Computed values

| Crystal | Symmetry | Functional | Maximum atomic magnetic moment μ_max [μB] | net magnetization [T] | Modulus of the electron spin polarization P(E_F) [%] | Magnetic energy difference ΔE = E_other − E_FM (lowest-energy other order) [meV per magnetic atom] |
|---|---|---|---|---|---|---|
| Cu4FeS4 | I-42m, No. 121 | r2SCAN | 3.21 | 0.31 | 100 | 50 |
| CuSnV2 | P42/mmc, No. 131 | r2SCAN | 1.62 | 0.00 | 0.00 | -154 |